Within rev-vdW-DF2, an ordered monolayer of the phosphonic acid C18H39O3P (R-PO(OH)2 → RPO3H* + H*, R = octadecyl, H* on a surface anion) on clean rutile GeO2(110) slab (remark: this kind of calculation missed its lab check; sensitive to the slab's thickness; at one density or more, not every molecule is bonded to the surface; at one density or more, protons moved, so the layer isn't quite the equation's product) is found to have a most favourable monolayer density in terms of energy per molecule (of 2.8, 3.74 and 4.2) of 2.80 molecules/nm².

Within BEEF-vdW on rev-vdW-DF2 geometries, an ordered monolayer of the thiol C18H38S (R-SH → RS* + H*, R = octadecyl, H* on a surface anion) on pristine (110) face of RuO2 (remark: this kind of calculation missed its lab check; r2SCAN+rVV10's magnetism here may be an artefact; at one density or more, without spin, though the layer may be magnetic) is found to have a most favourable monolayer density in terms of energy per molecule (of 2.55, 3.4 and 5.1) of 2.55 molecules/nm².

Within rev-vdW-DF2, an ordered monolayer of the carboxylic acid C12H24O3 (R-COOH → RCOO* + H*, R = 11-hydroxyundecyl, H* on a surface anion) on anatase-type TiO2 with a clean exposed (101) plane (remark: this kind of calculation missed its lab check) is found to have a most favourable monolayer density in terms of energy per molecule (of 2.58, 3.45 and 5.17) of 5.17 molecules/nm².

Within BEEF-vdW on rev-vdW-DF2 geometries, an ordered monolayer of the thiol C6H5F9S (R-SH → RS* + ½ H2, R = 1H,1H,2H,2H-perfluorohexyl) on pristine (110) face of RuAl (remark: this kind of calculation missed its lab check; r2SCAN+rVV10's magnetism here may be an artefact) is found to have a most favourable monolayer density in terms of energy per molecule (of 2.28, 2.66 and 3.19) of 3.19 molecules/nm².

An ordered monolayer of the alcohol C4H10O (R-OH → RO* + H*, R = butyl, H* on a surface anion) on clean rutile SnO2(110) slab was studied in rev-vdW-DF2 (remark: this kind of calculation missed its lab check; sensitive to the slab's thickness; at one density or more, protons moved, so the layer isn't quite the equation's product), where its most favourable monolayer density in terms of energy per molecule (of 2.33, 3.11 and 4.66) equals 2.33 molecules/nm².

An ordered monolayer of the sulfonic acid C6H6O3S (R-SO3H → RSO3* + H*, R = phenyl, H* on a surface anion) on clean (001) surface of monoclinic ZrO2 was studied in r2SCAN+rVV10 on rev-vdW-DF2 geometries (remark: this kind of calculation missed its lab check; at one density or more, includes a rearrangement of the surface), where its molecular surface concentration (2.48 or 3.73, whichever has the lower energy per molecule) equals 2.48 molecules/nm².

Within r2SCAN+rVV10 on rev-vdW-DF2 geometries, an ordered monolayer of the aminosilane C10H16F9NSi (O-H* + R-SiMe2(NMe2) → O-SiMe2R* + HNMe2, R = 1H,1H,2H,2H-perfluorohexyl) on α-quartz SiO2(0001) with 9.7 geminal silanols per nm² (remark: this kind of calculation missed its lab check) is found to have a most favourable monolayer density in terms of energy per molecule (of 1.95, 2.44 and 3.25) of 1.95 molecules/nm².

An ordered monolayer of the thiol C11H24OS (R-SH → RS* + ½ H2, R = 11-hydroxyundecyl) on bare Al(111) was studied in r2SCAN+rVV10 on rev-vdW-DF2 geometries (remark: this kind of calculation missed its lab check), where its most favourable monolayer density in terms of energy per molecule (of 3.63, 4.15 and 4.84) equals 3.63 molecules/nm².

An ordered monolayer of the thiol C2H6S (R-SH → RS* + H*, R = ethyl, H* on a surface anion) on pristine (10-10) face of AlN was studied in r2SCAN+rVV10 on rev-vdW-DF2 geometries (remark: this kind of calculation missed its lab check), where its most favourable monolayer density in terms of energy per molecule (of 2.59, 3.24 and 4.32) equals 3.24 molecules/nm².

An ordered monolayer of the phosphonic acid C18H39O3P (R-PO(OH)2 → RPO3* + H2, R = octadecyl) on adsorbate-free Pt(111) surface was studied in BEEF-vdW on rev-vdW-DF2 geometries (remark: this kind of calculation missed its lab check), where its most favourable monolayer density in terms of energy per molecule (of 3.75, 4.28 and 5) equals 3.75 molecules/nm².

An ordered monolayer of the sulfonic acid C8H18O3S (R-SO3H → RSO3* + ½ H2, R = octyl) on adsorbate-free Ag(111) surface was studied in r2SCAN+rVV10 on rev-vdW-DF2 geometries (remark: this kind of calculation missed its lab check), where its most favourable monolayer density in terms of energy per molecule (of 3.47, 3.97 and 4.63) equals 4.63 molecules/nm².

An ordered monolayer of the phosphonic acid C12H27O3P (R-PO(OH)2 → RPO3H* + H*, R = dodecyl, H* on a surface anion) on pristine (100) face of MgO was studied in BEEF-vdW on rev-vdW-DF2 geometries (remark: this kind of calculation missed its lab check; at one density or more, protons moved, so the layer isn't quite the equation's product; at one density or more, the molecules pull a cation off the surface, and may etch it), where its most favourable monolayer density in terms of energy per molecule (of 3.25, 3.79 and 4.55) equals 4.55 molecules/nm².

Within BEEF-vdW on rev-vdW-DF2 geometries, an ordered monolayer of C6H6O (R-OH → RO* + H*, R = phenyl, H* on a surface anion) on pristine (10-10) face of GaN (remark: this kind of calculation missed its lab check) is found to have a most favourable monolayer density in terms of energy per molecule (of 2.43, 3.04 and 4.06) of 3.04 molecules/nm².

Within r2SCAN+rVV10 on rev-vdW-DF2 geometries, an ordered monolayer of the phosphonic acid C12H24F3O3P (R-PO(OH)2 → RPO3H* + ½ H2, R = 12,12,12-trifluorododecyl) on adsorbate-free Cu(100) surface (remark: this kind of calculation missed its lab check) is found to have a most favourable monolayer density in terms of energy per molecule (of 3.16, 3.94 and 4.51) of 4.51 molecules/nm².

An ordered monolayer of the carboxylic acid C11H5F17O2 (R-COOH → RCOO* + ½ H2, R = 1H,1H,2H,2H-perfluorodecyl) on adsorbate-free Au(111) surface was studied in r2SCAN+rVV10 on rev-vdW-DF2 geometries (remark: this kind of calculation missed its lab check; without the herringbone reconstruction), where its most favourable monolayer density in terms of energy per molecule (of 2.29, 2.75 and 3.43) equals 3.43 molecules/nm².

Within r2SCAN+rVV10 on rev-vdW-DF2 geometries, an ordered monolayer of the thiol C12H23F3S (R-SH → RS* + ½ H2, R = 12,12,12-trifluorododecyl) on adsorbate-free Rh(111) surface (remark: this kind of calculation missed its lab check) is found to have a most favourable monolayer density in terms of energy per molecule (of 3.22, 4.02 and 4.6) of 4.02 molecules/nm².